Computed values

## polar orthorhombic (Pca2_1) ZrO2, La on 3.12% of cation sites, Sc on 3.12% of cation sites, compensating O vacancies on 1.56% of O sites, fully relaxed, single Zr30LaScO63 SQS
PBEsol results
remark: not checked against measurements
Hill bulk modulus: 197 GPa
Hill shear modulus: 96 GPa